Calculated properties

Formula  Case  Method  Remark  Mo 3d5/2 BE (vs. E_F, one-point calibration to experiment) [eV]  XPS chemical shift of Mo 3d5/2 from the substrate component [eV]  Mo 3d5/2 initial-state shift vs. the substrate line [eV]  Final-state component of the Mo 3d5/2 CLS (referenced to the substrate line) [eV]
clean Mo(110)  surface Mo atom (bonded to H and 10 Mo; level with the adsorbate-free surface's top heavy atom; one of 2 alike) beside reacted SiH2(NEt2)2 (split into C8H21N2Si (on Mo) and H (on Mo)), coverage 0.65 per nm²  r2SCAN ΔSCF on r2SCAN+rVV10 geometries  its lab check passed, but had no case like this; other products may be lower  227.67  -0.23  -0.12  -0.11